Computed values

## OH-terminated α-cristobalite SiO<sub>2</sub>(101) with 4.9 single Si-OH groups per nm², band of the antisymmetric Mo-Cl stretch of Cl bonded to Mo (one mode per cell) at the reacting site before the step O-MoCl4* + BEt3 → O-MoEtCl3* + BEt2Cl (earlier: MoCl5 binds at O-H and loses Cl as HCl), 1.6 nm² surface cell
rev-vdW-DF2 results
mean bond distance of the stretching bonds: 2.254 Å